| Formula | Symmetry | Theory | Shear modulus [GPa] | Young's modulus [GPa] |
|---|---|---|---|---|
| Rb2TiTeO6 | Fm-3m | r2SCAN | 116 | 281 |
| CoCu₂B₂O₆ | P2₁/c | r2SCAN+U | 46 | 121 |